{"formula": "NiAu₅Zn₆", "sg": "Immm", "xc": "r2SCAN", "Fermi-level DOS including spin-orbit effects [per eV per atom]": 0.27}